{"formula": "In3Al2AsSb4", "sg": "Cm", "xc": "DFT-PBE", "lattice constant a [Å]": 14.96, "lattice constant b [Å]": 4.506, "lattice constant c [Å]": 11.04}
{"formula": "CaS", "sg": "R-3m", "case": "P substituting for S, under +1.2% of biaxial strain in the (111) plane, 1 in 16", "xc": "DFT-PBE", "lattice constant a [Å]": 4.086, "lattice constant c [Å]": 9.812, "mean distance from the doped site to its 6 nearest neighbours [Å]": 2.906, "change in volume per atom [%]": -0.150}
{"formula": "AlInScN3", "sg": "P3m1", "xc": "DFT (LDA)", "lattice constant a [Å]": 3.099, "lattice constant c [Å]": 7.553}
{"formula": "AgCsBr2", "sg": "P21/m", "xc": "DFT-PBEsol", "lattice constant a [Å]": 4.585, "lattice constant b [Å]": 5.769, "lattice constant c [Å]": 10.11}
{"formula": "PdZnAl6", "sg": "Pmmm", "xc": "DFT-PBEsol", "lattice constant a [Å]": 2.860, "lattice constant b [Å]": 5.596, "lattice constant c [Å]": 7.703}
{"formula": "SnTiS3Se", "sg": "P3m1", "case": "N substitutional on S (site 1 of 3), +1.6% (0001) epitaxial strain, dopant fraction 1/12", "xc": "PBE+D3(BJ)", "lattice constant a [Å]": 3.615, "lattice constant c [Å]": 11.10, "mean distance from the doped site to its 3 nearest neighbours [Å]": 2.167, "change in volume per atom [%]": -2.907}
{"formula": "stannite Cu2CdSnS4", "sg": "I-42m", "case": "Mg substituting for Cu, 25% Mg", "xc": "DFT-r2SCAN", "lattice constant a [Å]": 5.656, "lattice constant c [Å]": 11.15, "mean distance from the doped site to its 4 nearest neighbours [Å]": 2.452, "change in volume per atom [%]": 5.168}
{"formula": "MoWSe2Te2", "sg": "P3m1", "case": "Sb substitutional on W, 1/4 substitution", "xc": "r²SCAN+D3(BJ)", "lattice constant a [Å]": 3.475, "lattice constant c [Å]": 13.59, "mean distance from the doped site to its 6 nearest neighbours [Å]": 2.854, "change in volume per atom [%]": 3.479}
{"formula": "Ga2MnS4", "case": "two-dimensional (2D) nanosheet", "xc": "DFT-PBE", "lattice constant a [Å]": 3.732, "height between the outermost atoms [Å]": 9.200}
{"formula": "Mo3WS8", "sg": "Pmm2", "case": "Br substitutional on S (site 4 of 4), 1/16 substitution", "xc": "r²SCAN+D3(BJ)", "lattice constant a [Å]": 3.182, "lattice constant b [Å]": 12.43, "lattice constant c [Å]": 5.510, "mean distance from the doped site to its 3 nearest neighbours [Å]": 2.648, "change in volume per atom [%]": 1.481}
{"formula": "Sn2Si6C7Ge", "sg": "P3m1", "case": "V substituting for Sn (site 1 of 2), 16.7% V", "xc": "DFT-PBE", "lattice constant a [Å]": 3.265, "lattice constant c [Å]": 22.24, "mean distance from the doped site to its 4 nearest neighbours [Å]": 1.995, "change in volume per atom [%]": -1.391}
{"formula": "WSSe", "case": "P substitutional on S in a sheet, 1/12 substitution", "xc": "DFT-PBEsol", "lattice constant a [Å]": 3.218, "height between the outermost atoms [Å]": 3.245, "mean distance from the doped site to its 3 nearest neighbours [Å]": 2.390, "change in area per atom [%]": 0.636}
{"formula": "Ga2In3P4As", "sg": "R3m", "xc": "DFT-PBEsol", "lattice constant a [Å]": 4.064, "lattice constant c [Å]": 49.87}
{"formula": "SiSn", "sg": "R3m", "case": "Bi substitutional on Sn (site 4 of 5), 5% Bi doping", "xc": "DFT-PBE", "lattice constant a [Å]": 4.284, "lattice constant c [Å]": 53.03, "mean distance from the doped site to its 4 nearest neighbours [Å]": 2.843, "change in volume per atom [%]": 0.752}
{"formula": "VSi", "sg": "Amm2", "xc": "DFT-PBE", "lattice constant a [Å]": 3.884, "lattice constant b [Å]": 2.985, "lattice constant c [Å]": 4.552, "density [g/cm³]": 4.972, "mean distance to the nearest neighbour [Å]": 2.531, "shortest distance between two atoms [Å]": 2.531}
{"formula": "SnGe4STe4", "sg": "R3m", "case": "Br substitutional on Te (site 2 of 4), 8.33% Br doping", "xc": "r²SCAN+rVV10", "lattice constant a [Å]": 4.184, "lattice constant c [Å]": 53.24, "mean distance from the doped site to its 3 nearest neighbours [Å]": 2.929, "change in volume per atom [%]": -0.386}